Within HSE06, a Ge atom occupying a Si lattice site paired with a vacant Si site in 4H-carborundum (#186) (both defect sites at hexagonal (h) Si positions, net magnetization 2 μB in charge state 0 and 3 μB in charge state -1, with charge state 0 in a metastable structure) (remark: the same atoms are lower as another defect; may be a broken-symmetry spin state; the pair isn't bound at some charges; such values missed their lab check) is found to have an emission width at 0 K (electron capture at charge 0) of 0.32 eV and an emission width at 0 K (hole capture at charge -1) of 0.32 eV.
A Bi atom occupying an Al lattice site in rhombohedral lanthanum aluminium oxide (N↑ − N↓ equivalent to 0 μB at q = +2 and 1 μB at q = +1) was studied in r2SCAN (remark: one charge is never the lowest (negative U); such values missed their lab check), where its emission width at 0 K (hole capture at charge +1) equals 0.60 eV.
An Ag atom occupying an Al lattice site in w-aluminium nitride (N↑ − N↓ equivalent to 3 μB at q = +1 and 2 μB at q = 0) was studied in HISS (remark: such values missed their lab check), where its emission width at 0 K (electron capture at charge +1) equals 0.47 eV and its emission width at 0 K (hole capture at charge 0) equals 0.46 eV.
Au on Ga's site in zinc-blende GaAs (F-43m) (net spin 2 μB at charge 0 and 1 μB at charge -1) was studied in HISS (remark: the spin is unsure; such values missed their lab check), where its emission width at 0 K (electron capture at charge 0) equals 0.10 eV and its emission width at 0 K (hole capture at charge -1) equals 0.10 eV.